## ordered EuS0.5Te0.5 (P4/mmm)
PBEsol results
mean Fermi velocity: 1.378 10⁵ m/s
largest spin moment on one atom: 6.757 μB

## HgSiBi2 (P3m1), at 3 GPa
PBE results
remark: doubtful
mean Fermi velocity: 4.892 10⁵ m/s

## GaBAsBi (R3m)
r²SCAN+rVV10 results
remark: doubtful
mean Fermi velocity: 9.269 10⁵ m/s

## ordered Cd0.5Hg0.5Te (P-6m2), at 0.5 gigapascals
RPBE results
mean Fermi velocity: 2.770 10⁵ m/s

## CuCoC2 (Amm2)
PBE results
mean Fermi velocity: 2.288 10⁵ m/s
spin polarisation near the Fermi level: -15.84 %
largest spin moment on one atom: 0.873 μB

## rock-salt AgF
AM05 results
mean Fermi velocity: 2.031 10⁵ m/s

## ScBN2 (P-6m2)
r²SCAN+rVV10 results
mean Fermi velocity: 2.110 10⁵ m/s

## AlFeCo2 (Fm-3m)
PBE results
mean Fermi velocity: 6.422 10⁵ m/s
shear modulus (Hill average): 101.1 GPa
Young's modulus (Hill average): 257.4 GPa
elastic constant C11: 269.1 GPa
elastic constant C12: 149.0 GPa
elastic constant C44: 143.2 GPa

## HfN (P6_3/mmc), at 10 gigapascals
PBE results
remark: doubtful
mean Fermi velocity: 5.164 10⁵ m/s

## ErNiSb (F-43m)
PBE results
mean Fermi velocity: 0.988 10⁵ m/s
largest spin moment on one atom: 2.638 μB

## L12 PtNi3 (Pm-3m)
r²SCAN+rVV10 results
remark: doubtful
mean Fermi velocity: 2.702 10⁵ m/s

## bcc Au
PBE results
mean Fermi velocity: 13.64 10⁵ m/s

## Ag2CdMg (Pmm2), on the lattice of Ag2CdTl
PBE results
remark: doubtful
mean Fermi velocity: 9.726 10⁵ m/s

## hcp Zn (P63/mmc), +2% uniaxial strain along [0001], other dimensions held
PBEsol results
remark: doubtful
mean Fermi velocity: 14.51 10⁵ m/s
energy relative to the unstrained cell: 2.834 meV/atom

## In2SbBi (P4mm), at 6 gigapascals
optB86b-vdW results
remark: doubtful
mean Fermi velocity: 7.480 10⁵ m/s

## L12 Pd3La, under biaxial strain of -3% in the (001) plane
LDA (VWN) results
mean Fermi velocity: 7.184 10⁵ m/s